Simulation summary

We ran HSE06 on the rhombohedral ordered Hf0.5Ti1.5CN (11-20) surface (R3m, No. 160) (6.1 Å film) and found that its D(E) averaged from about 0.2 eV below to about 0.2 eV above E_F is 0.382 states/eV per atom. We ran GAM on a neutral Nb-on-W antisite in TaNb2WP4 (Pmm2) (32-atom cell, from the pure elements) (remark: doubtful: it includes the strain energy of another functional's geometry) and found that its E_form is -1.30 eV.